PaCs2I6 (Fm-3m) was studied in r2SCAN+rVV10, where its formation energy equals -1.51 eV per atom.